NbMo2 (Fmmm)
functional: DFT-PBEsol
remark: without LO-TO splitting
highest zone-center phonon frequency: 238 cm-1

Pr$_2$MoN$_2$O$_2$ (P$\bar{6}$m2), at 2.5 GPa
functional: PBE+U
density of states within about 0.2 eV of the Fermi level: 1.185 states/eV per atom
largest spin moment on one atom: 2.002 μB

KLaZr2O6 (Pmm2), at 8 GPa
functional: DFT-PBEsol
volume: 13.3 Å³/atom

Zr3Ta2Si3 (P63/mcm)
functional: DFT-PBEsol
density of states within about 0.4 eV of the Fermi level: 0.552 states/eV per atom

ordered AlSb$_{0.75}$P$_{0.25}$ (P$\bar{4}$3m)
functional: HSE03
calculated smallest direct gap: 1.464 eV

ordered Si$_{2.5}$Ge$_{0.5}$N$_4$ (Pm), -1.5% uniaxial strain along [100]
functional: GFN1-xTB (tight binding)
volume: 11.5 Å³/atom

Zr$_8$CN$_3$ (C222), at 4 GPa
functional: DFT-PBEsol
volume: 15.9 Å³/atom

Hf$_2$TiS$_6$, freestanding sheet, +0.75% biaxial strain in its plane
functional: PET-OMat-S (machine-learned potential)
energy relative to the unstrained cell: 1.207 meV/atom
mean in-plane stress, positive in tension: 0.686 N/m